Computed values

Calculations on Sc$_3$IrGe$_3$ (space group Cmcm, no. 63) with r2SCAN yield a field gradient Vzz (Ir) of 9.79 ×10²¹ V/m², a field gradient's asymmetry (Ir) of 0.53, a quadrupole coupling size (Ir) of 193 MHz and a highest NQR line (Ir) of 101 MHz.

With r2SCAN, we obtain for CsRb$_3$Os$_2$O$_8$ (space group P-3m1, no. 164) a field gradient Vzz (Os) of -1.85 ×10²¹ V/m² and a field gradient's asymmetry (Os) of 0.03.

With r²SCAN+U, we obtain for MnTi(SO4)3 (space group R3c) (at 300 K) a lattice thermal conductivity within one 100 nm grain (a) of 1.4 W/(m K), a lattice thermal conductivity within one 100 nm grain (b) of 1.4 W/(m K) and a lattice thermal conductivity within one 100 nm grain (c) of 2.4 W/(m K).

With r2SCAN, we obtain for LaIrGa5 (space group P4/mmm) a quadrupole coupling size (Ir) of 41.1 MHz and a highest NQR line (Ir) of 20.5 MHz.

With r²SCAN with HSE06 band edges, we obtain for an Au self-interstitial in Au$_2$(Se$_2$O$_5$)(SeO$_3$)$_2$ (space group C2/c, no. 15) (chemical potential limit: equilibrium with host decomposition phases) (remark: further charges may be stable) a formation energy with Fermi level at valence band top (charge +1) of -0.09 eV.

Calculations on tetragonal BaTiO$_3$(100) on sulvanite-type Cu$_3$VSe$_4$(100) with r²SCAN+rVV10 with HSE06 band edges yield a valence offset (film less substrate) of -1.62 eV and a conduction offset (film less substrate) of -0.03 eV.

Calculations on Mn6AlGe (space group P4/mmm) with r2SCAN yield a volume of 13.1 Å³/atom.

Calculations on a La antisite on the In site in SrLaInO$_4$ (space group Pca2$_1$, no. 29) (growth conditions giving the lowest defect formation energy) with r²SCAN with HSE06 band edges yield a formation energy with Fermi level in mid gap of 1.05 eV.